Simulation summary

formula  symmetry  system  functional  isotropic ¹¹B hyperfine coupling constant [MHz]  axial part b of the boron-11 hyperfine tensor (where A∥ = a + 2b) [MHz]  CQ(¹¹B) [MHz]  net unpaired spin inside the atomic Voronoi polyhedron [electrons]
h-BN  P6₃/mmc  substitutional O on the N site adjacent to substitutional O on the N site, at the measured lattice, charge -1, spin 1/2, about C1 symmetry, nucleus: B with 3 N at 1.44 to 1.45 Å, 2.3 Å from the atom with the most spin  PBEsol on HSE06 geometries  6.35  1.65  3.43  0.025